Computed values

r2SCAN predicts that Na dissolved in Mo₃Al (Pm3̄n) (chemical potentials bounded by the elemental phases or spontaneous vacancy formation, competing compounds not considered) (remark: this method missed its lab check; this route is in doubt) has a Q (V_Mo mechanism, equilibrium, Mo-rich, from the most stable site) of 6.12 eV and an Al-rich equilibrium activation enthalpy of diffusion via V_Mo, with its most stable site as the zero of energy of 5.54 eV.